{"formula": "Cs2O", "sg": "R-3m", "case": "+4.5% shear strain between [0001] and [1-100]", "xc": "PBE+D3", "remark": "doubtful", "m_h* (harmonic average over directions) [m_e]": 1.998}
{"formula": "demicheleite-(Br) (BiSBr)", "case": "-2% biaxial strain in the (010) plane", "xc": "PBE+D3(BJ)", "remark": "doubtful", "m_h* (harmonic average over directions) [m_e]": 0.865}
{"formula": "CSiO4", "sg": "I41md", "xc": "PBEsol+D3", "m_e* [m_e]": 0.51}
{"formula": "Cu2Ga2S3Se", "sg": "C2, #5", "xc": "vdW-DF-C09", "E_f [eV atom⁻¹]": -0.65}
{"formula": "TaVO4", "sg": "Cmmm", "xc": "PBEsol", "N(E) within ~0.2 eV of E_F [states/eV per atom]": 0.553, "spin polarisation of the electronic states near the Fermi level [%]": 88.23, "largest local spin magnetic moment μ_spin [μ_B]": 1.672}
{"formula": "Fe5Co2MnNi2", "sg": "P4/mmm, #123", "case": "-1% uniaxial strain along [100]", "xc": "PBEsol", "calculated band gap E_g [eV]": 0.00}
{"formula": "Pb2ZrTiO6", "sg": "Pmm2, #25", "case": "-1.5% biaxial strain in the (001) plane", "xc": "PBEsol", "E_strained − E_unstrained [meV per atom]": 3.115, "average in-plane stress (σ_xx + σ_yy)/2 (tensile > 0) [GPa]": -2.262}
{"formula": "Mg5CuO6", "sg": "Cm, #8", "xc": "LDA", "calculated band gap E_g [eV]": 0.00}
{"formula": "LaYAl2O6", "sg": "R32, #155", "case": "+1.8% shear strain between [1-100] and [0001]", "xc": "MACE-MPA-0+D3(BJ) (machine-learned potential)", "E_strained − E_unstrained [meV per atom]": 0.447, "tangential stress [GPa]": 1.581}
{"formula": "Ta6MnCoC8", "sg": "C2/m, #12", "xc": "PBE", "remark": "doubtful: it includes the strain energy of another functional's geometry", "E_f [eV atom⁻¹]": -0.22}
{"formula": "WMoS4", "sg": "P-6m2, #187", "case": "+1.5% biaxial strain in the (0001) plane", "xc": "optB88-vdW", "wavenumber of the lowest-lying optical phonon at the Brillouin zone centre (negative if imaginary) [1/cm]": 20.62}
{"formula": "Fe3CoNi", "sg": "Fmm2, #42", "case": "-3.6% biaxial strain in the (100) plane", "xc": "MEAM (force field)", "E_strained − E_unstrained [meV per atom]": 3.079, "average in-plane stress (σ_xx + σ_yy)/2 (tensile > 0) [GPa]": -0.101}